r²SCAN gives the (10-14) surface of Nb4Au [R-3m] a surface formation energy of 2.03 J m⁻².

RPBE predicts that B20 GaPd(100) has a DFT-RPBE adsorption energy E_ads of C of 4.107 eV, a DFT-RPBE CH3 adsorption energy of 1.06 eV and a C adsorption energy minus CH3 adsorption energy (RPBE) of 3.05 eV.